Computed values

formula & symmetry & system & theory & remark & top zone-centre optical mode [cm-1] \\
\hline
KO3Br & R3m & under an applied pressure of 1.5 GPa & PBEsol & without LO-TO splitting & 767 \\